First-principles data

| formula | symmetry | system | method | remark | result |
|---|---|---|---|---|---|
| chlorinated monoclinic HfO2(-111), with 2.3 terminal Cl and 6.9 bridging Cl per nm² | - | recoil ejection of Cl from the surface, kick along the outward normal to the Cl atom, which has 1 Cl-Hf bond to the surface and is outermost, 1.31 nm² cell at 0 K, one trajectory after a recoil of 5.187 eV | r²SCAN molecular dynamics | the fragment may still share charge with the slab where its flight was stopped | restoring force on the chlorine atom at t = 9.99 fs 2.14 eV/Å; restoring force on the chlorine atom at t = 21.66 fs 1.90 eV/Å; restoring force on the chlorine atom at t = 35.19 fs 1.44 eV/Å; restoring force on the chlorine atom at t = 48.19 fs 1.08 eV/Å; restoring force on the chlorine atom at t = 65.8 fs 0.63 eV/Å |
| alpha-quartz SiO2 | P3221 | interstitial H, charge -1, C1 symmetry, local vibrational mode: the 2nd highest of 3, a bend or wag of H across its bond to Si | PBEsol at r²SCAN's lattice | may lie within the host's longitudinal optical band | vibrational frequency in the harmonic approximation 1235 cm⁻¹ |
| low-density amorphous structure of InGaZnO4 at 4.75 grams per cubic centimetre | - | O atom (bonded to 2 In, 1 Ga and 1 Zn; 2.91 Å from the defect) at an O vacancy (charge 0; the missing O was bonded to 3 In and 1 Ga; nearest metals In at 1.6 Å, In at 2.2 Å, In at 2.5 Å, Ga at 2.6 Å and Zn at 3.4 Å) | r2SCAN | not checked against measurements; a learned potential made the glass; with the core hole its sign may differ | initial-state O 1s binding energy relative to the average for oxygen in the defect-free film 0.25 eV; change in the atom's initial-state O 1s binding energy on introducing the defect 0.29 eV |
| Al2O3 glass | - | one H2 molecule, guest at the transition state, in the ring of 6 Al and 6 O forming one cell's bottleneck, centered 1.62 Å from the nearest atom of the guest-free glass, with a closest H–Al contact of 1.91 Å | r²SCAN+rVV10 | a learned potential made the glass | QTAIM charge of the molecule -0.06 e; intramolecular bond distance 0.737 Å; largest shift in position of a host atom 0.52 Å; E_strain (glass) 0.84 eV |
| gas-phase reaction AlCl3(NH2Me) → AlCl3 + MeNH2 | - | - | a collision-limit estimate on r²SCAN-D4//PBE0-D3(BJ) | not checked against measurements | upper bound on log10(k∞/s⁻¹) at 200 °C -1.2; upper bound on log10(k∞/s⁻¹) at 300 °C 2.2; upper bound on log10(k∞/s⁻¹) at 400 °C 4.5 |
| β-Si3N4(0001) without adsorbates | - | reaction HfCl3* → HfCl2* + Cl* (further dissociation; following HfCl4 → HfCl3* + Cl*; the grafted Hf is bonded to three N of the surface), A = 1.50 nm² per surface cell | ωB97M-V//r²SCAN+rVV10 | not checked against measurements | E_act 0.68 eV; backward reaction barrier 0.23 eV |
| amorphous phase of In-Ga-Zn-O with 1:2:1 cation stoichiometry | - | Ga atom (bonded to 5 O at 1.86 to 2.28 Å), pristine structure from quench run 1 | r2SCAN | such values missed their lab check; a learned potential made the glass | ⁷¹Ga quadrupolar coupling constant C_Q -12.8 MHz; quadrupole asymmetry parameter η 0.65 |
| In-Ga-O in the amorphous phase (In:Ga at. ratio 1:5) | - | O atom (bonded to 3 Ga; 3.28 Å from the defect) at interstitial H (charge -1; as a hydroxyl; nearest metals Ga at 2.5 Å, In at 2.5 Å, Ga at 2.5 Å, Ga at 2.8 Å and In at 2.9 Å) | r2SCAN | not checked against measurements; a learned potential made the glass; metals trap two of the electrons, and in HSE06 such forms are almost never as stable as charge +1; without the cell's charged background, about 0.2 eV higher per unit of positive charge; with the core hole its sign may differ | initial-state O 1s binding energy relative to the average for oxygen in the defect-free film 0.14 eV; change in the atom's initial-state O 1s binding energy on introducing the defect 0.09 eV |